DFT results

uncovered (110) face of molybdenum, surface Mo atom (bonded to 10 Mo, and to 2 C of the adsorbate; level with the adsorbate-free surface's top heavy atom; one of 3 alike) beside intact adsorbed benzaldehyde, coverage = 0.89/nm2; PBEsol ΔSCF on r2SCAN+rVV10 geometries (remark: its lab check passed, but had no case like this); core-level Mo 3d5/2 binding energy (from the Fermi level, calibrated to one measured line) 227.81 eV; core-level Mo 3d5/2 binding-energy shift (relative to the substrate's own line) -0.09 eV